When Ni3Pt5GeSi3 in Pm is calculated with DFT-PBE (remark: doubtful: the cell and its end members may not have kept one structure), the formation energy referenced to the Pm phases of Ni₈GeSi₃ and Pt₈GeSi₃ is 21.37 meV/atom.